Mn3Fe2CoNi3 (Cmmm) | r2SCAN meta-GGA | heat of formation -0.2 eV per atom
W(110) on ZrO2-ended BaZrO3(001) (cubic perovskite structure) | r2SCAN+rVV10 | interfacial spacing d 1.76 Å
a-Al2O3 with a MoSn overlayer | r2SCAN with HSE06 band edges (remark: a learned potential made the glass; doubtful) | p-SBH 4.01 eV
Al0.0625Ga0.9375As0.5625Sb0.4375–In0.5625Al0.1875Ga0.25As heterointerface, pseudomorphic on InP(001) | HSE06 with spin–orbit coupling | conduction band offset of the second layer with respect to the first layer -0.311 eV | valence band offset of the first layer with respect to the second layer 0.429 eV | calculated band gap Eg of the first layer 0.764 eV | calculated band gap Eg of the second layer 0.882 eV